First-principles data

HSE06 on r2SCAN geometries gives a Zn atom (neighbours O at 1.85, 1.89 and 1.90 Å; nearest metal Ga at 2.88 Å; 2.46 Å from the defect) at an O vacancy (charge +2; the missing O was bonded to 1 In, 1 Ga and 1 Zn; nearest metals In at 2.4 Å, Zn at 2.5 Å, Ga at 3.0 Å, Ga at 3.4 Å and Zn at 3.8 Å) in amorphous InGaZnO4 of low density (4.75 g/cm³) (remark: such values missed their lab check; a learned potential made the glass; includes a lasting rearrangement of the glass) a C_Q (e²qQ/h) of ⁶⁷Zn of 54.4 MHz and an EFG tensor asymmetry of 0.17.